We ran r2SCAN on a neutral interstitial hydrogen atom in orthorhombic BiSc₄Se₃ (Pmmm, orthorhombic) (32 atoms per supercell, pure elements as reference) and found that its ΔE_f is 0.20 eV. When a neutral In-on-Ga antisite in Zr2InGa2 (P4/mbm) (30-atom cell, from the pure elements) is calculated with PBEsol, the ΔE_f is 1.16 eV. When a neutral platinum interstitial in monoclinic Pt₃SrP (C2/m, monoclinic) (30 atoms per supercell, pure elements as reference) is calculated with PET-OMat-S (machine-learned potential), the ΔE_f is 1.42 eV. When a neutral niobium-site vacancy in tetragonal ScSi₂NbO₈ (I4̄, tetragonal) (48 atoms per supercell, pure elements as reference) is calculated with PBEsol, the ΔE_f is 16.75 eV. When neutral antisite sodium on the gold sublattice in cubic TiAu₃NaTe₄ (P4̄3m, cubic) (36 atoms per supercell, pure elements as reference) is calculated with HSE06 (remark: doubtful: it includes the strain energy of another functional's geometry), the ΔE_f is -0.89 eV. We ran MACE-MPA-0 (machine-learned potential) on a neutral oxygen-site vacancy (site 7 of 8) in monoclinic Sn₂HfGeO₈ (Cm, monoclinic) (36 atoms per supercell, pure elements as reference) and found that its ΔE_f is 3.34 eV. When a neutral strontium-site vacancy (5-fold site) in orthorhombic strontium tin oxide (C222₁, orthorhombic) (40 atoms per supercell, pure elements as reference) is calculated with HSE06, the ΔE_f is 9.01 eV. We ran LDA on a neutral nitrogen interstitial in monoclinic GaIn₆ScN₈ (C2/m, monoclinic) (32 atoms per supercell, pure elements as reference) (remark: doubtful: it includes the strain energy of another functional's geometry) and found that its ΔE_f is 1.43 eV. We ran HSE06 on a neutral aluminum-site vacancy (next to 8 Cu) in trigonal Al₂Cu₈NiRu (P3m1, trigonal) (36 atoms per supercell, pure elements as reference) (remark: doubtful: it includes the strain energy of another functional's geometry) and found that its ΔE_f is 1.31 eV. We ran PBEsol on neutral antisite gallium on the yttrium sublattice (6-fold site) in hexagonal GaY₄N₃ (P6₃/mmc, hexagonal) (48 atoms per supercell, pure elements as reference) and found that its ΔE_f is 4.75 eV. We ran r2SCAN+D3(BJ) on a neutral Nb vacancy (site 1 of 3) in TaNb3O10 (P1) (28-atom cell, from the pure elements) (remark: doubtful: it includes the strain energy of another functional's geometry) and found that its ΔE_f is 13.52 eV. We ran rVV10 on neutral antisite tin on the sulfur sublattice (next to 1 Nb and 2 Sn) in monoclinic Nb₂HfSnS₈ (P2/m, monoclinic) (24 atoms per supercell, pure elements as reference) and found that its ΔE_f is 1.14 eV. When a neutral silicon-site vacancy (site 10 of 11) in orthorhombic ordered Ge₀.₀₆₂₅Si₀.₉₃₇₅ (Pmm2, orthorhombic) (Ge-rich limit, 32-atom supercell) is calculated with LDA (remark: doubtful: it includes the strain energy of another functional's geometry), the ΔE_f is 3.49 eV. When a neutral Ni-on-Mo antisite in MoNi2Si2 (P4/mbm) (30-atom cell, from the pure elements) is calculated with r2SCAN+rVV10, the ΔE_f is 0.63 eV. When a neutral Sn interstitial in TlSnCl3 (P-1) (30-atom cell, from the pure elements) is calculated with r2SCAN+rVV10, the ΔE_f is 1.57 eV. We ran HSE06 on a neutral carbon-site vacancy (4-fold site) in monoclinic GeSi₄C₄Sn (Cm, monoclinic) (30 atoms per supercell, pure elements as reference) (remark: doubtful: it includes the strain energy of another functional's geometry) and found that its ΔE_f is 3.75 eV. We ran HSE06 on a neutral interstitial hydrogen atom in monoclinic Ni₂Pt₂W (C2/m, monoclinic) (30 atoms per supercell, pure elements as reference) (remark: doubtful: it includes the strain energy of another functional's geometry) and found that its ΔE_f is 0.05 eV. We ran PBEsol on neutral antisite cadmium on the lead sublattice (site 3 of 3) in triclinic Sn₂CdPb₃Se₆ (P1, triclinic) (24 atoms per supercell, pure elements as reference) and found that its ΔE_f is 0.28 eV. We ran PET-OMat-S (machine-learned potential) on a neutral sulfur-site vacancy (site 4 of 4) in rhombohedral cadmium(II) sulfide (R3m, rhombohedral) (Cd-rich limit, 32-atom supercell) and found that its ΔE_f is 1.38 eV. We ran optB86b-vdW on a neutral Pb vacancy (site 4 of 4) in Pb4SnSeTe4 (I4mm) (30-atom cell, from the pure elements) (remark: doubtful: it includes the strain energy of another functional's geometry) and found that its ΔE_f is 2.10 eV. When a neutral Al vacancy (11-fold site) in RhAl6Ge2 (P31m) (54-atom cell, from the pure elements) is calculated with PET-OMat-S (machine-learned potential), the ΔE_f is 0.36 eV. When a neutral arsenic-site vacancy (site 3 of 3) in orthorhombic Al₇P₂As₅ (Imm2, orthorhombic) (28 atoms per supercell, pure elements as reference) is calculated with PET-OMat-S+D3(BJ) (machine-learned potential), the ΔE_f is 3.72 eV. We ran LDA on a neutral Mg vacancy in MgLa2YO (P4/mmm) (40-atom cell, from the pure elements) (remark: doubtful: it includes the strain energy of another functional's geometry) and found that its ΔE_f is 2.12 eV. We ran optB88-vdW on neutral antisite titanium on the tellurium sublattice in tetragonal Pd₉TiTe₂ (P4/mmm, tetragonal) (24 atoms per supercell, pure elements as reference) (remark: doubtful: it includes the strain energy of another functional's geometry) and found that its ΔE_f is -1.83 eV.